[WC] ordered K0.8Li0.2F (R-3m, #166): formation enthalpy = -2.8 eV/atom
[DFT (PBE)] hawleyite (cadmium(II) sulfide), at 4 GPa: me* = 0.13 m_0; vs measured: CdS (wurtzite, zincblende) at ambient pressure: electron mass 0.21 m_e (300 K)